First-principles data

Compound	Symmetry	Theory	Bulk modulus [GPa]
CuInSiS$_{4}$	I$\bar{4}$	PBEsol	45
Ba$_{2}$TiCuN	P4/mmm	MACE-MPA-0 (machine-learned potential)	39